DFT results

We ran r²SCAN+rVV10 on (0001)-oriented WZ GaN between two shorted SrVO3(001) electrodes terminated by VO2 planes (monodomain film of 8 cation layers, SrVO3 in the cubic perovskite structure strained to match it, abrupt interfaces) (remark: not checked against measurements; an electrode reconstructed; a band edge is near the Fermi level in r2SCAN+rVV10, so carriers may spill into the film) and found that its P_⊥(mid-film)/P_⊥(bulk) is 97 %.